Simulation summary

Calculations on orthorhombic Sc₄As₃Te (#65) with DFT (r2SCAN) yield an elongation of the crystal's equilibrium form of 1.02, a flatness of the Wulff polyhedron of 1.007, an area fraction of the dominant facet family in the Wulff shape of 67 %, a Wulff-shape surface energy Σγ_hkl A_hkl/ΣA_hkl of 0.61 J/m², a nanoparticle formation energy (size 5 nm) of -1.420 eV/atom and a sphericity Ψ of the equilibrium particle shape of 0.81. Calculations on orthorhombic BaMgSi (#62) with r2SCAN+rVV10 yield an elongation of the crystal's equilibrium form of 1.3, a flatness of the Wulff polyhedron of 1.07, an area fraction of the dominant facet family in the Wulff shape of 45 %, a Wulff-shape surface energy Σγ_hkl A_hkl/ΣA_hkl of 0.74 J/m², a nanoparticle formation energy (size 5 nm) of -0.277 eV/atom and a sphericity Ψ of the equilibrium particle shape of 0.925. Calculations on orthorhombic YNiSi₃ (#65) with DFT (r2SCAN) yield an elongation of the crystal's equilibrium form of 1.26, a flatness of the Wulff polyhedron of 1.04, a Wulff-shape surface energy Σγ_hkl A_hkl/ΣA_hkl of 1.493 J/m², a nanoparticle formation energy (size 5 nm) of -0.508 eV/atom and a sphericity Ψ of the equilibrium particle shape of 0.90. Calculations on orthorhombic LaCu₅Si₃ (#63) with DFT (r2SCAN) yield an elongation of the crystal's equilibrium form of 1.05, a flatness of the Wulff polyhedron of 1.01, an area fraction of the dominant facet family in the Wulff shape of 22 %, a Wulff-shape surface energy Σγ_hkl A_hkl/ΣA_hkl of 1.385 J/m², a nanoparticle formation energy (size 5 nm) of -0.186 eV/atom and a sphericity Ψ of the equilibrium particle shape of 0.96. Calculations on tetragonal BeCdSn₂As₄ (#121) with r2SCAN+rVV10 yield an elongation of the crystal's equilibrium form of 1, a flatness of the Wulff polyhedron of 1.07, an area fraction of the dominant facet family in the Wulff shape of 47 %, a Wulff-shape surface energy Σγ_hkl A_hkl/ΣA_hkl of 0.84 J/m², a nanoparticle formation energy (size 5 nm) of -0.045 eV/atom and a sphericity Ψ of the equilibrium particle shape of 0.96. With r2SCAN+rVV10, we obtain for orthorhombic HgSnSe (#67) (remark: with most of the surface rearranged) an elongation of the crystal's equilibrium form of 1, a flatness of the Wulff polyhedron of 1.066, an area fraction of the dominant facet family in the Wulff shape of 24 %, a Wulff-shape surface energy Σγ_hkl A_hkl/ΣA_hkl of 0.39 J/m², a nanoparticle formation energy (size 5 nm) of -0.196 eV/atom and a sphericity Ψ of the equilibrium particle shape of 0.96. Calculations on rhombohedral GaAsTe₂ (#166) with r2SCAN+rVV10 yield an elongation of the crystal's equilibrium form of 1.04, a flatness of the Wulff polyhedron of 1, a Wulff-shape surface energy Σγ_hkl A_hkl/ΣA_hkl of 0.37 J/m² and a nanoparticle formation energy (size 5 nm) of 0.029 eV/atom. Calculations on rhombohedral Ca₂Pd₃Al (#166) with r2SCAN+rVV10 yield an elongation of the crystal's equilibrium form of 1, a flatness of the Wulff polyhedron of 1.02, an area fraction of the dominant facet family in the Wulff shape of 20 %, a Wulff-shape surface energy Σγ_hkl A_hkl/ΣA_hkl of 1.306 J/m², a nanoparticle formation energy (size 5 nm) of -0.616 eV/atom and a sphericity Ψ of the equilibrium particle shape of 0.97.